DFT results

| Compound | Space group | Theory | Volume per atom [Å³ per atom] |
|---|---|---|---|
| YFe3Co2 | Cccm | DFT (r2SCAN) | 14.4 |
| CsAlGe3O8 | P-1, triclinic | r²SCAN+rVV10 | 13.7 |